{"formula": "Al on In's site with added F near the interface of amorphous HfO2 on amorphous In2O3", "case": "6.7 Å into the amorphous In2O3 from interface 1", "xc": "HSE06", "remark": "one site in one model; this method missed its lab check", "isotropic hyperfine coupling constant A_iso of the 17O nucleus with the most spin density, charge state 0 [MHz]": -60.7}